Computed values

cubic NbCo2 (space group Fd-3m, #227), neutral cobalt vacancy, 24-atom simulation cell, Co-rich chemical potentials
functional: SevenNet-0 (machine-learned potential)
ΔEf: 1.27 eV

orthorhombic W2MoSi6 (space group Fmmm, #69), neutral molybdenum on the silicon site (next to 1 Mo, 5 Si and 4 W), 27-atom host supercell, chemical potentials taken from the elemental phases
functional: DFT-PBEsol
ΔEf: 3.74 eV

monoclinic Pt4GeSi3 (space group Pm, #6), neutral platinum vacancy (site 1 of 4), 32-atom host supercell, chemical potentials taken from the elemental phases
functional: MACE-MPA-0 (machine-learned potential)
ΔEf: 1.81 eV

orthorhombic Li3BS3 (space group Pnma, #62), neutral sulfur vacancy (site 1 of 2), 28-atom host supercell, chemical potentials taken from the elemental phases
functional: r2SCAN+D3(BJ)
remark: doubtful: it includes the strain energy of another functional's geometry
ΔEf: 4.31 eV

trigonal In3GaSe3S (space group P3m1, #156), neutral sulfur vacancy, 32-atom host supercell, chemical potentials taken from the elemental phases
functional: PBE+D3(BJ)
ΔEf: 2.88 eV

monoclinic CuP2 (space group P21/c, #14), neutral phosphorus vacancy (5-fold site), 24-atom simulation cell, P-rich chemical potentials
functional: PBEsol+D4
ΔEf: 2.51 eV

orthorhombic InGaAlAs3 (space group Imm2, #44), neutral aluminum on the gallium site, 30-atom host supercell, chemical potentials taken from the elemental phases
functional: SevenNet-0 (machine-learned potential)
ΔEf: -0.32 eV

tetragonal Cd5S2Se2Te (space group I-4m2, #119), neutral cadmium vacancy (next to 4 S), 30-atom host supercell, chemical potentials taken from the elemental phases
functional: PET-OMat-S (machine-learned potential)
ΔEf: 3.61 eV

orthorhombic Ta2NbN3 (space group Pmc21, #26), neutral niobium on the tantalum site (3-fold site), 24-atom host supercell, chemical potentials taken from the elemental phases
functional: DFT-PBE
ΔEf: -0.03 eV

Zr3CN (space group R32), neutral C vacancy, 30-atom cell, from the pure elements
functional: DFT-PBEsol
ΔEf: 1.61 eV

trigonal Ca3Ag3As2P (space group P31m, #157), neutral silver interstitial, 27-atom host supercell, chemical potentials taken from the elemental phases
functional: SevenNet-l3i5 (machine-learned potential)
ΔEf: 2.03 eV

GeC3 (space group P-4m2), neutral C vacancy (next to 2 C), 32-atom cell, C-rich
functional: DFT-PBEsol
ΔEf: -0.52 eV

FeB-type HfSi, neutral silicon vacancy, 32-atom simulation cell, Si-rich chemical potentials
functional: DFT-PBEsol
ΔEf: 2.84 eV

rhombohedral Ge2SiN4 (space group R3m, #160), neutral nitrogen vacancy (site 3 of 4), 28-atom host supercell, chemical potentials taken from the elemental phases
functional: r2SCAN+rVV10
ΔEf: 4.41 eV

wurtzite BP (space group P63mc, #186), neutral phosphorus interstitial, 36-atom simulation cell, B-rich chemical potentials
functional: DFT-PBE
ΔEf: 8.19 eV

hexagonal TaMoS4 (space group P-6m2, #187), neutral molybdenum vacancy, 24-atom host supercell, chemical potentials taken from the elemental phases
functional: PBE+D3(BJ)
ΔEf: 6.85 eV